Computed values

* tetragonal Au4Zr in I4/m, +1% biaxial strain in the (001) plane: r²SCAN electronic DOS in a window of about ±0.2 eV centered on the Fermi energy 0.349 states/eV per atom, energy relative to the unstrained structure 1.107 meV atom⁻¹, average of the two in-plane principal stresses (tension taken as positive) 0.934 GPa
* tetragonal Cu8V in I4/mmm: r2SCAN+D3(BJ) (remark: not the ground state) electronic DOS in a window of about ±0.2 eV centered on the Fermi energy 0.475 states/eV per atom, spin polarization near the Fermi level 22.13 %, largest atomic spin magnetic moment 2.071 μB
* monoclinic Y3ScGeBiSe2 in Pm, on the lattice of Y3ScGeBiTe2: HSE electronic DOS in a window of about ±0.2 eV centered on the Fermi energy 0.287 states/eV per atom
* tetragonal In3Sc2Ce in P4/mmm: HISS electronic DOS in a window of about ±0.2 eV centered on the Fermi energy 0.736 states/eV per atom
* rhombohedral CrPbF6 in R-3m: r²SCAN electronic DOS in a window of about ±0.2 eV centered on the Fermi energy 0.654 states/eV per atom, spin polarization near the Fermi level 100 %, largest atomic spin magnetic moment 2.042 μB
* tetragonal BiY2O2 in I4/mmm, at 2.5 GPa: GGA-PBEsol electronic DOS in a window of about ±0.2 eV centered on the Fermi energy 0.118 states/eV per atom
* B20 SnRh: MS2 electronic DOS in a window of about ±0.2 eV centered on the Fermi energy 0.265 states/eV per atom
* tetragonal NiPt2Zr in I4/mmm: r²SCAN electronic DOS in a window of about ±0.2 eV centered on the Fermi energy 0.501 states/eV per atom, mean Fermi velocity ⟨vF⟩ 3.804 10⁵ m/s, GH 90.43 GPa, VRH-averaged elastic modulus E 238.6 GPa, single-crystal elastic constant C11 290.9 GPa, single-crystal elastic constant C12 184.4 GPa